First-principles data

a shorted capacitor of polar (Pca21) Hf0.5Zr0.5O2 (001) on Ti-ended TiN(111) and under Mo(110) (8 cation planes thick, ordered alloy, rock-salt TiN and bcc Mo strained to fit the film, abrupt single-domain model, polarization counted from cubic fluorite, at the bottom electrode) was studied in TASK on r²SCAN+rVV10 geometries (remark: the same calculation in r2SCAN+rVV10 missed its lab check; includes any change in the interface's bonding), where its electron barrier change ΔΦn upon polarization switching (away from the electrode minus toward it) equals 0.74 eV.
Within r²SCAN ΔSCF, a B substitutional on Ga neighboring Be at an interstitial site (B_Ga–Be_i) in α-gallium mononitride (charge +2, atom: Be with 4 N at 1.64 to 1.86 Å, 1 B at 1.89 Å and 3 Ga at 2.30 to 2.46 Å, part of the defect) (remark: such values missed their lab check, which had only other elements) is found to have a Be 1s core-level shift with respect to Be_Ga in the -1 charge state of 2.33 eV.